Calculated properties

compound & system & theory & remark & result \\
\hline
beta-Si3N4 & platinum atom occupying a silicon lattice site (Pt(Si)), charge -2, atom: Pt with 4 N at 1.92 to 2.34 Å and 1 Si at 2.42 Å, part of the defect & HSE06 ΔSCF on r2SCAN geometries & such values missed their lab check, which had only other elements; the ground state's spin is unsure & core-level Pt 4f binding-energy shift (relative to Pt on Si's site at charge 0) -3.40 eV \\
monoclinic HfO2(010) between Pt(111) electrodes & Pt atom (bonded to 1 C at 1.98 Å, 6 Pt at 2.70 to 3.08 Å and 1 Hf at 3.06 Å; bonded to the added C; 0.3 Å outside the electrode's outer plane) at C on O's site (1.3 Å outside the electrode's outer plane) in a stack & r2SCAN ΔSCF & atoms' shifts narrowly missed their lab check; one small model of the interface; atoms move off their sites & core-level Pt 4f binding-energy shift (relative to the mean line inside the electrode without the defect) 0.64 eV \\